{"formula": "monoclinic HfO2", "sg": "P2_1/c", "case": "complex of a Zr-on-Hf substitution and the O self-interstitial, charge -1, spin 1/2, about C1 symmetry, nucleus: Hf with 8 O at 2.05 to 2.32 Å, 2.18 Å from the atom with the most spin", "xc": "DD-PBE0 on HSE06 geometries", "remark": "this charge is never the stable one", "Voronoi atomic spin population ρ [electrons]": -0.012}
{"formula": "4H-SiC", "case": "complex of a P-on-Si substitution and a vanadium-on-Si substitution, 4H polytype, charge +1, spin 1/2, on the quasi-cubic site of Si and the quasi-cubic site of Si, about C1 symmetry, nucleus: Si with 4 C at 1.87 to 1.89 Å, 3.1 Å from the atom with the most spin", "xc": "r2SCAN on HSE06 geometries", "Voronoi atomic spin population ρ [electrons]": 0.011}
{"formula": "Si", "case": "complex of an Au substitutional and a Te substitutional, charge 0, spin 1/2, about Cs symmetry, nucleus: Au with 3 Si at 2.35 to 2.38 Å and 1 Te at 2.75 Å, part of the defect and with the most spin", "xc": "DD-PBE0 on HSE06 geometries", "Voronoi atomic spin population ρ [electrons]": 0.182}